{"compound": "sapphire (alumina)", "system": "Taᵢ defect, charge +1, spin 1, about S6 symmetry, nucleus: O with 4 Al at 1.82 to 1.98 Å, 4.48 Å from the atom with the most spin, mean of 6 alike", "method": "r2SCAN on HSE06 geometries", "¹⁷O CQ [MHz]": 2.09, "Voronoi atomic spin population ρ [electrons]": 0.001}
{"compound": "baddeleyite-type hafnium oxide", "system": "Sc_Hf-Sn_Hf pair, charge 0, spin 1/2, about C1 symmetry, nucleus: O with 2 Hf at 2.02 to 2.10 Å and 1 Sc at 2.05 Å, 2.76 Å from the atom with the most spin", "method": "r2SCAN on HSE06 geometries", "¹⁷O CQ [MHz]": 0.87, "Voronoi atomic spin population ρ [electrons]": 0.050}